Computed values

We ran rev-vdW-DF2 on the band of the rock of CH3 bonded to N (mixed with the antisymmetric deformation of CH3 bonded to N; the highest in wavenumber of 3 such; 3 modes per cell) at the reacting site after the step O-H* + HfCp(NMe2)3 → O-Hf(NMe2)3* + CpH on α-cristobalite SiO₂(101) slab bearing 4.9 single silanols (≡Si-OH) per square nanometer of surface (1.6 nm² cell) (remark: not checked against measurements; the product may have lower forms) and found that its per-cell infrared absorption intensity for light polarized normal to the surface is 16 km/mol.